1. Pd2Pb (P63/mmc), -1% biaxial strain in the (0001) plane: r2SCAN strain normal to the (0001) plane 0.841 %
2. rhombohedral NiAgCu5 (R3m), +2% biaxial strain in the (0001) plane: r2SCAN strain normal to the (0001) plane -1.554 %